1. Ag₂PbZrS₄ (C2/m): PET-OMat-S (machine-learned potential) E_f -0.7 eV atom⁻¹
2. Au5PdSn6 (P-3m1): SevenNet-0 (machine-learned potential) E_f -0.3 eV atom⁻¹
3. YSc2In2N5 (I4mm): PET-MAD-S 1.6 (machine-learned potential) E_f -1.2 eV atom⁻¹
4. ordered Si₀.₅Ge₂.₅P₄ (Pm): DFT-PBE E_f 0.2 eV atom⁻¹
5. MnFe₂Ni₃ (P4/mmm): DFT (LDA) E_f 0.0 eV atom⁻¹
6. Y₂PdInSn₄ (P4/mmm): LAK (remark: doubtful: it includes the strain energy of another functional's geometry) E_f -0.4 eV atom⁻¹
7. HgMn₂SSe₂ (Imm2): DFT-PBE E_f -0.3 eV atom⁻¹
8. Cu₃Co (Imm2): DFT-PBEsol E_f 0.1 eV atom⁻¹